DFT results

| crystal | symmetry | theory | K_0 [GPa] |
|---|---|---|---|
| Mn₂NiCuAl₂ | C2/m | r2SCAN | 117 |
| MnAlGe₂ | Cmcm | r2SCAN | 79 |